Computed values

(100)-oriented CsCl-type NiAl surface ending in a layer of Al and carrying one O adatom per simulation cell, surface cell area 131 Å²; DFT-r2SCAN; d(Al–O), mean over bonds between added atoms and substrate 1.75 angstrom